- vacancy on an O site near the interface of SiO₂ with polar-face 4H-SiC (structure model 3), 0.6 Å into the amorphous SiO2 from interface 2, the C face, (000-1), of 4H-SiC against SiO2, total charge 0, reaction: Si-C + HF → Si-F + H-C: r2SCAN + harmonic transition-state theory (remark: one path at one site in one model; may include a change elsewhere in the stack; only H's modes are counted, with one too many at the saddle; no tunnelling; not checked against measurements) kinetic isotope effect on the forward rate, hydrogen over deuterium (at 125 °C) 2.7, kinetic isotope effect on the forward rate, hydrogen over deuterium (at 400 °C) 1.7, kinetic isotope effect on the reverse rate, hydrogen over deuterium (at 125 °C) 2.6, kinetic isotope effect on the reverse rate, hydrogen over deuterium (at 400 °C) 1.6
- an O vacancy near the interface of monoclinic HfO2(001) on amorphous SiO2, 6.0 Å into the amorphous SiO2 from interface 1, total charge 0, reaction: Si-Si + NH3 → Si-NH2 + H-Si: r2SCAN + harmonic transition-state theory (remark: one path at one site in one model; only H's modes are counted; no tunnelling; not checked against measurements) kinetic isotope effect on the forward rate, hydrogen over deuterium (at 125 °C) 3.8, kinetic isotope effect on the forward rate, hydrogen over deuterium (at 400 °C) 2.4, kinetic isotope effect on the reverse rate, hydrogen over deuterium (at 125 °C) 1.9, kinetic isotope effect on the reverse rate, hydrogen over deuterium (at 400 °C) 1.6
- near-interface O dangling bond back-bonded to two Hf for amorphous HfO₂ on monolayer MoS₂, 1.5 Å into the amorphous HfO2 from interface 2, total charge 0, reaction: O-H + H′2 → O-H′ + HH′: r2SCAN+rVV10 + harmonic transition-state theory (remark: one path at one site in one model; may include a change elsewhere in the stack; only H's modes are counted; no tunnelling; not checked against measurements) kinetic isotope effect on the forward rate, hydrogen over deuterium (at 125 °C) 3.1, kinetic isotope effect on the forward rate, hydrogen over deuterium (at 400 °C) 2.4, kinetic isotope effect on the reverse rate, hydrogen over deuterium (at 125 °C) 3.3, kinetic isotope effect on the reverse rate, hydrogen over deuterium (at 400 °C) 2.4
- regular Si-N bond near the Si₃N₄/Si(001) interface, 1.8 Å into the amorphous Si3N4 from interface 1, total charge 0, reaction: among the atoms of Si-N + H2, a step that breaks H-H and forms Si-H, Si-H and N-H: r2SCAN + harmonic transition-state theory (remark: one path at one site in one model; a more direct path may be much lower; only H's modes are counted; no tunnelling; not checked against measurements) kinetic isotope effect on the forward rate, hydrogen over deuterium (at 125 °C) 2.4, kinetic isotope effect on the forward rate, hydrogen over deuterium (at 400 °C) 2.2, kinetic isotope effect on the reverse rate, hydrogen over deuterium (at 125 °C) 6.5, kinetic isotope effect on the reverse rate, hydrogen over deuterium (at 400 °C) 3.0
- regular Ge-O bond near the GeO₂/Ge(001) interface, 1.4 Å into the amorphous GeO2 from interface 1, total charge 0, reaction: among the atoms of Ge-O + H2O, a step that breaks Ge-O and O-H and forms Ge-O and O-H: r2SCAN + harmonic transition-state theory (remark: one path at one site in one model; a more direct path may be much lower; more than one step, with one saddle converged; only H's modes are counted; no tunnelling; not checked against measurements) kinetic isotope effect on the forward rate, hydrogen over deuterium (at 125 °C) 3.9, kinetic isotope effect on the forward rate, hydrogen over deuterium (at 400 °C) 2.4, kinetic isotope effect on the reverse rate, hydrogen over deuterium (at 125 °C) 3.4, kinetic isotope effect on the reverse rate, hydrogen over deuterium (at 400 °C) 2.3
- an O vacancy near the interface of amorphous Al2O3 on ZnO(11-20), 1.7 Å into the amorphous Al2O3 from interface 1, total charge +2, reaction: H in the O vacancy + H on a nearby anion → the vacancy + H2: r2SCAN + harmonic transition-state theory (remark: one path at one site in one model; only H's modes are counted; no tunnelling; not checked against measurements) kinetic isotope effect on the forward rate, hydrogen over deuterium (at 125 °C) 3.5, kinetic isotope effect on the forward rate, hydrogen over deuterium (at 400 °C) 2.3, kinetic isotope effect on the reverse rate, hydrogen over deuterium (at 125 °C) 2.6, kinetic isotope effect on the reverse rate, hydrogen over deuterium (at 400 °C) 2.2
- SiO₂ on fully strained Si₀.₅Ge₀.₅(001) (a∥ = a_Si), Si dangling bond (backed by two Si and one Ge, a centre of the Pb family) near the interface, 0.9 Å into the Si0.5Ge0.5 from interface 1, total charge 0, reaction: Si-H + HF → Si-F + H2: r2SCAN + harmonic transition-state theory (remark: one path at one site in one model; only H's modes are counted; no tunnelling; not checked against measurements) kinetic isotope effect on the forward rate, hydrogen over deuterium (at 125 °C) 3.4, kinetic isotope effect on the forward rate, hydrogen over deuterium (at 400 °C) 2.3
- SiO₂ on fully strained Si₀.₇₅Ge₀.₂₅(110) (a∥ = a_Si), Si dangling bond (backed by three Si, a centre of the Pb family) near the interface, 0.9 Å into the Si0.75Ge0.25 from interface 1, total charge 0, reaction: Si-H → bare Si + H in a nearby bond: r2SCAN + harmonic transition-state theory (remark: one path at one site in one model; only H's modes are counted; no tunnelling; the same calculation in HSE06 missed its lab check) kinetic isotope effect on the forward rate, hydrogen over deuterium (at 125 °C) 1.9, kinetic isotope effect on the forward rate, hydrogen over deuterium (at 400 °C) 1.6, kinetic isotope effect on the reverse rate, hydrogen over deuterium (at 125 °C) 1.8, kinetic isotope effect on the reverse rate, hydrogen over deuterium (at 400 °C) 1.6
- a Si dangling bond (backed by one Ge, one O and one Si) near the interface of HfO2/SiO2 on Si0.5Ge0.5(001) strained to Si, 0.7 Å into the Si0.5Ge0.5 from interface 1, the upper (001) face of Si0.5Ge0.5 against SiO2, total charge +1, reaction: Si-H + H in a bond of the channel → bare Si + H2: r2SCAN + harmonic transition-state theory (remark: one path at one site in one model; only H's modes are counted; no tunnelling; the same calculation in HSE06 missed its lab check) kinetic isotope effect on the forward rate, hydrogen over deuterium (at 125 °C) 2.4, kinetic isotope effect on the forward rate, hydrogen over deuterium (at 400 °C) 1.8, kinetic isotope effect on the reverse rate, hydrogen over deuterium (at 125 °C) 2.3, kinetic isotope effect on the reverse rate, hydrogen over deuterium (at 400 °C) 2.1
- Si(001)/SiO₂ interface, model 3, Si dangling bond (backed by three Si, a centre of the Pb family) near the interface, 0.9 Å into the Si from interface 1, total charge 0, reaction: Si-H + HF → Si-F + H2: r2SCAN + harmonic transition-state theory (remark: one path at one site in one model; only H's modes are counted; no tunnelling; not checked against measurements) kinetic isotope effect on the forward rate, hydrogen over deuterium (at 125 °C) 3.4, kinetic isotope effect on the forward rate, hydrogen over deuterium (at 400 °C) 2.3
- •Ga≡N3 defect near the Al₂O₃/Al₀.₂₅Ga₀.₇₅N(0001) interface, 0.9 Å into the Al0.25Ga0.75N from interface 1, the Ga face, (0001), of Al0.25Ga0.75N against Al2O3, total charge 0, reaction: among the atoms of Ga-F + H2O, a step that breaks Ga-F, O-Al, Al-F and O-H and forms O-H, Al-O and Al-F: r2SCAN + harmonic transition-state theory (remark: one path at one site in one model; a more direct path may be much lower; the reactants have a lower arrangement; only H's modes are counted; no tunnelling; not checked against measurements) kinetic isotope effect on the forward rate, hydrogen over deuterium (at 125 °C) 1.6, kinetic isotope effect on the forward rate, hydrogen over deuterium (at 400 °C) 1.4